DFT results

| Formula | Symmetry | System | Method | Shortest Sb–O bond length, q = +3 [Å] | Δr(Sb) from the lattice site, q = +3 [Å] | Shortest Sb–O bond length, q = +1 [Å] | Δr(Sb) from the lattice site, q = +1 [Å] |
|---|---|---|---|---|---|---|---|
| rhombohedral BaTiO3 | R3m | Sb on Ba's site | DFT (r2SCAN) | 1.95 | 0.96 | 2.12 | 0.78 |